Calculated properties

According to B3LYP-D4/C-PCM, the first intermediate in the aqueous cleavage of the Si-O bond of Si(NHSiH3)(OSiH3)(OH)-OSiH3 (a cluster model of silicon oxynitride) by H3PO4 (3 further explicit waters, etchant at 1 mol/L, associative path; at this point: adduct) has a Si–O(leaving group) distance of 1.655 angstrom.
At the B3LYP-D4/C-PCM level, the second transition state in the aqueous cleavage of the Si-O bond of Si(CH2NH2)(OH)2-OSiH3 (a cluster model of a low-k film or a silane's monolayer) by OH⁻ (3 further explicit waters, etchant at 1 mol/L, associative path; at this point: Si-O breaks) shows a Si–O(leaving group) distance of 2.258 angstrom and an abs(ν_imag) of 152 1/cm.
According to B3LYP-D4/C-PCM, the second intermediate in the aqueous cleavage of the Si-O bond of Si(OSiH3)(OH)2-OSiH3 (a cluster model of SiO2) by water (3 further explicit waters, in pure water, associative path; at this point: adduct) has a Si–O(leaving group) distance of 1.807 angstrom.
At the B3LYP-D4/C-PCM level, the first intermediate in the aqueous cleavage of the Si-O bond of Si(OSiH3)3-OSiH3 (a cluster model of SiO2) by water (3 further explicit waters, in pure water, associative path; at this point: adduct) shows a Si–O(leaving group) distance of 1.725 angstrom.
At the B3LYP-D4/C-PCM level, the third intermediate in the aqueous cleavage of the Si-O bond of Si(OH)3-OSiH3 (a cluster model of SiO2) by water (helped by acetic acid) (3 further explicit waters, etchant at 1 mol/L, associative path; at this point: adduct) shows a Si–O(leaving group) distance of 2.007 angstrom.
At the B3LYP-D4/C-PCM level, SiH₂(OSiH₃)-OSiH₃ in water (prior to attack on the bond marked by the dash) shows a Si–O(leaving group) distance of 1.635 angstrom.
According to B3LYP-D4/C-PCM, the fourth transition state in the aqueous cleavage of the Si-O bond of Si(CH2SiH3)(OH)2-OSiH3 (a cluster model of a low-k film or a silane's monolayer) by HF with H3O⁺ (3 further explicit waters, etchant at 1 mol/L, its parts already together, associative path; at this point: H transfer) has a Si–O(leaving group) distance of 1.961 angstrom and an abs(ν_imag) of 403 1/cm.
At the B3LYP-D4/C-PCM level, the second transition state in the aqueous cleavage of the Si-O bond of Si(CH2SiH3)(OH)2-OSiH3 (a cluster model of a low-k film or a silane's monolayer) by F⁻ (3 further explicit waters, etchant at 1 mol/L, associative path; at this point: Si-O breaks) shows a Si–O(leaving group) distance of 2.327 angstrom and an abs(ν_imag) of 169 1/cm.
According to B3LYP-D4/C-PCM, the first intermediate in the aqueous cleavage of the Si-O bond of Si(OSiH3)2(OH)-OSiH3 (a cluster model of SiO2) by H2O2 (keeping its O-O bond) (3 further explicit waters, etchant at 1 mol/L, associative path; at this point: adduct) has a Si–O(leaving group) distance of 1.722 angstrom.
At the B3LYP-D4/C-PCM level, the first transition state in the aqueous cleavage of the Si-O bond of Si(OH)3-OSi(OH)3 (a cluster model of SiO2) by OH⁻ (6 further explicit waters, etchant at 1 mol/L, associative path; at this point: Si-O forms) shows a Si–O(leaving group) distance of 1.622 angstrom, an abs(ν_imag) of 141 1/cm, a r(Si–O, forming) of 2.227 angstrom and an angle between the incoming and leaving groups at the reaction center of 86 deg.
At the B3LYP-D4/C-PCM level, the second intermediate in the aqueous cleavage of the Si-O bond of Si(OSiH3)F2-OSiH3 (a cluster model of SiO2) by water (helped by HF) (3 further explicit waters, etchant at 1 mol/L, associative path; at this point: adduct) shows a Si–O(leaving group) distance of 1.673 angstrom.
At the B3LYP-D4/C-PCM level, Si(OH)₃-OSiH₃ in water (prior to attack on the bond marked by the dash) shows a Si–O(leaving group) distance of 1.618 angstrom.
At the B3LYP-D4/C-PCM level, the first intermediate in the aqueous cleavage of the Si-O bond of Si(OSiH3)(OH)2-OSiH3 (a cluster model of SiO2) by H2O2 (keeping its O-O bond) (3 further explicit waters, etchant at 1 mol/L, associative path; at this point: adduct) shows a Si–O(leaving group) distance of 1.719 angstrom.
At the B3LYP-D4/C-PCM level, the transition state in the aqueous cleavage of the Si-O bond of Si(OSiH3)(CH3)2-OSiH3 (a cluster model of a low-k organosilicate) by F⁻ (3 further explicit waters, etchant at 1 mol/L, direct path with no adduct; at this point: Si-F forms and Si-O breaks) shows a Si–O(leaving group) distance of 2.807 angstrom, an abs(ν_imag) of 84 1/cm, a r(Si–F, forming) of 1.693 angstrom and an angle between the incoming and leaving groups at the reaction center of 176 deg.
According to B3LYP-D4/C-PCM, the first intermediate in the aqueous cleavage of the Si-O bond of Si(CH2SiH3)(OH)2-OSiH3 (a cluster model of a low-k film or a silane's monolayer) by H3PO4 (3 further explicit waters, etchant at 1 mol/L, associative path; at this point: adduct) has a Si–O(leaving group) distance of 1.737 angstrom.
According to B3LYP-D4/C-PCM, the second intermediate in the aqueous cleavage of the Si-O bond of SiF3-OSi(OH)3 (a cluster model of SiO2) by HF with H3O⁺ (3 further explicit waters, etchant at 1 mol/L, its parts already together, associative path; at this point: adduct) has a Si–O(leaving group) distance of 1.777 angstrom.
At the B3LYP-D4/C-PCM level, the first intermediate of Si–O bond scission in Si(OSiH₃)₃-OH (SiO₂ cluster model) by aqueous HF₂⁻ (3 further explicit waters, etchant at 1 mol/L, associative path; at this point: adduct) shows a Si–O(leaving group) distance of 1.688 angstrom, an interatomic distance between Si and F in the new bond of 1.757 angstrom and an angle between the newly bound group and the leaving group at the reaction center of 86 deg.
At the B3LYP-D4/C-PCM level, the first transition state in the aqueous cleavage of the Si-O bond of Si(CH3)(OH)2-OSiH3 (a cluster model of a low-k organosilicate) by water (helped by H3PO4) (3 further explicit waters, etchant at 1 mol/L, associative path; at this point: Si-O forms) shows a Si–O(leaving group) distance of 1.716 angstrom, an abs(ν_imag) of 104 1/cm, a r(Si–O, forming) of 2.272 angstrom and an angle between the incoming and leaving groups at the reaction center of 172 deg.
According to B3LYP-D4/C-PCM, the third intermediate in the aqueous cleavage of the Si-O bond of Si(OH)F2-OSi(OH)3 (a cluster model of SiO2) by water (helped by H3PO4) (3 further explicit waters, etchant at 1 mol/L, associative path; at this point: adduct) has a Si–O(leaving group) distance of 1.883 angstrom.
According to B3LYP-D4/C-PCM, TS1 of Si(OH)₃-OSiF₃ + H2O (Si–O scission, H₃PO₄-assisted, aqueous, SiO₂ cluster model) (3 further explicit waters, etchant at 1 mol/L, associative path; at this point: Si-O forms) has a Si–O(leaving group) distance of 1.691 angstrom, an abs(ν_imag) of 134 1/cm, a r(Si–O, forming) of 2.319 angstrom and an angle between the incoming and leaving groups at the reaction center of 179 deg.
At the B3LYP-D4/C-PCM level, the second intermediate in the aqueous cleavage of the Si-O bond of SiF2-O in the ring SiF2O(SiH2O)4 (a cluster model of SiO2) by HF with H3O⁺ (3 further explicit waters, etchant at 1 mol/L, its parts already together, associative path; at this point: adduct) shows a Si–O(leaving group) distance of 1.888 angstrom.
At the B3LYP-D4/C-PCM level, the second transition state in the aqueous cleavage of the Si-O bond of Si(OPO(OH)2)(OSiH3)2-OSiH3 (a cluster model of SiO2) by HF with H3O⁺ (3 further explicit waters, etchant at 1 mol/L, its parts already together, associative path; at this point: H transfer) shows a Si–O(leaving group) distance of 1.836 angstrom and an abs(ν_imag) of 520 1/cm.
According to B3LYP-D4/C-PCM, the first intermediate in the aqueous cleavage of the Si-O bond of Si(CH3)(OH)2-OSiH3 (a cluster model of a low-k organosilicate) by water (helped by H2SO4) (3 further explicit waters, etchant at 1 mol/L, its parts already together, associative path; at this point: adduct) has a Si–O(leaving group) distance of 1.768 angstrom.
According to B3LYP-D4/C-PCM, the first transition state in the aqueous cleavage of the Si-O bond of Si(OH)3-OH by water (3 further explicit waters, in pure water, associative path; at this point: Si-O forms) has a Si–O(leaving group) distance of 1.682 angstrom, an abs(ν_imag) of 152 1/cm, a r(Si–O, forming) of 2.264 angstrom and an angle between the incoming and leaving groups at the reaction center of 178 deg.
According to B3LYP-D4/C-PCM, the third intermediate in the aqueous cleavage of the Si-O bond of Si(OSiH3)2F-OSiH3 (a cluster model of SiO2) by water (3 further explicit waters, in pure water, associative path; at this point: adduct) has a Si–O(leaving group) distance of 1.941 angstrom.
At the ωB97X-D3(BJ) level, gaseous Si(OMe)3(StBu)⁺ (doublet, cation of: (tert-butanethiolato)trimethoxysilane) shows a Si–O distance (center to ligand) of 1.596 angstrom, a Si-S internuclear distance of 2.252 angstrom, a smallest oxygen–silicon–oxygen angle of 113 deg, a maximum O-Si-O angle of 117 deg, a smallest angle subtended at silicon by its oxygen and sulfur neighbours of 100 deg and a maximum O–Si–S valence angle of 107 deg.
According to B3LYP-D4/C-PCM, the Si-O scission intermediate (SiO₂ model cluster: Si(OSiH₃)₃-OSiH₃, etching species: OH⁻, solvent: water) (3 further explicit waters, etchant at 1 mol/L, associative path; at this point: adduct) has a Si–O(leaving group) distance of 1.698 angstrom.
At the B3LYP-D4/C-PCM level, the first intermediate in the cleavage of the Si–O bond of the SiO₂ cluster model SiF₃-OSi(OH)₃ by H₃PO₄ in aqueous solution (3 further explicit waters, etchant at 1 mol/L, associative path; at this point: adduct) shows a Si–O(leaving group) distance of 1.640 angstrom.
According to B3LYP-D4/C-PCM, the second transition state for cleavage of the Si–O bond in the SiO₂ cluster model Si(OSiH₃)₃-OH by HF₂⁻ in water (3 further explicit waters, etchant at 1 mol/L, associative path; at this point: 2 H transfers) has a Si–O(leaving group) distance of 1.765 angstrom and an abs(ν_imag) of 599 1/cm.
According to B3LYP-D4/C-PCM, the second intermediate in the aqueous cleavage of the Si-O bond of Si(NHSiH3)2(OH)-OSiH3 (a cluster model of silicon oxynitride) by H3PO4 (3 further explicit waters, etchant at 1 mol/L, associative path; at this point: adduct) has a Si–O(leaving group) distance of 1.638 angstrom.
According to B3LYP-D4/C-PCM, the fourth transition state in the aqueous cleavage of the Si-O bond of Si(OSiH3)2F-OSiH3 (a cluster model of SiO2) by F⁻ with NH4⁺ (3 further explicit waters, etchant at 1 mol/L, its parts already together, associative path; at this point: Si-O breaks) has a Si–O(leaving group) distance of 2.418 angstrom and an abs(ν_imag) of 51 1/cm.
At the B3LYP-D4/C-PCM level, intermediate 2 of the SiF₃-OSi(OSiH₃)₃ + HF₂⁻ reaction in water (Si–O scission, cluster model of SiO₂) (3 further explicit waters, etchant at 1 mol/L, associative path; at this point: adduct) shows a Si–O(leaving group) distance of 1.745 angstrom.